Calculated properties

compound & case & theory & remark & result \\
\hline
clean Si(001)-(2×1) & reaction Si2Cl6(g) → Si2Cl5* + Cl* (dissociative adsorption; the two halves go to the two atoms of one dimer) at whichever two nearby dimer atoms give the lowest path (bare Si and bare Si), 2.36 nm² cell & RPBE//r2SCAN+rVV10 & r2SCAN+rVV10 missed its lab check on barriers; a lower path may exist & forward reaction barrier from the adsorbed state 0.02 eV; transition-state energy relative to the separated reactants 0.54 eV; energy barrier of the reverse step 1.94 eV; overall barrier height, largest energy difference between any state and a later, higher one 0.54 eV \\
dried a-SiO$_2$ substrate with strained Si exposed at the surface and free OH at 1.4 groups/nm² & reaction HfCl4 → HfCl3* + Cl* (opening one of the surface's Si-O bonds), 1.45 nm² cell & r2SCAN+rVV10 & this method missed its lab check on barriers; a higher saddle may lie on the way; one patch of a glass that a learned potential made; the slab has a lower form & transition-state energy relative to the adsorbed state 0.24 eV; transition-state energy relative to the separated reactants -0.98 eV \\